Calculated properties

r²SCAN+rVV10 predicts that TiLi₂OF₄ [Pnma] has a total magnetic moment per atom of 0.00 μB/atom. DFT-HSE06 gives GaRbSi₇P₂ [P2₁/m] a total magnetic moment per atom of 0.00 μB/atom. r²SCAN+U gives Cu₃SrGe₄O₁₂ [Im3̄] a total magnetic moment per atom of 0.15 μB/atom. DFT-HSE06 gives Nb₂SrN₄ [P2₁/m] a total magnetic moment per atom of 0.00 μB/atom. DFT-r2SCAN predicts that Cd₆Si₅Sb₁₂ [I4̄3m] has a total magnetic moment per atom of 0.00 μB/atom. DFT-r2SCAN predicts that Li2Rh3As [R-3m] (remark: the magnetic order is undecided) has a total magnetic moment per atom of 0.10 μB/atom. DFT-r2SCAN predicts that Nb₃Ta₃SrBa₄CsO₁₈ [Pmm2] has a total magnetic moment per atom of 0.00 μB/atom. DFT-r2SCAN gives V₂BC [Cmcm] a total magnetic moment per atom of 0.00 μB/atom. DFT-r2SCAN gives Os₂Si₃ [Pbcn] a total magnetic moment per atom of 0.00 μB/atom. DFT-HSE06 predicts that Ga₂MgGeP₄ [I4̄2m] has a total magnetic moment per atom of 0.00 μB/atom. DFT-r2SCAN gives NbTaK₂O₄ [P6̄m2] a total magnetic moment per atom of 0.00 μB/atom. DFT-HSE06 gives Ba2InTaO6 [Fm-3m] a total magnetic moment per atom of 0.00 μB/atom. DFT-r2SCAN gives AlGa₃Se₄ [P3m1] a total magnetic moment per atom of 0.00 μB/atom. DFT-HSE06 predicts that MoNbCsTe₄ [Pbcm] has a total magnetic moment per atom of 0.00 μB/atom. DFT-r2SCAN gives Re₆La₄O₁₉ [I23] a total magnetic moment per atom of 0.00 μB/atom. DFT-r2SCAN predicts that rutile MnF₂ [P4₂/mnm] has a total magnetic moment per atom of 0.00 μB/atom.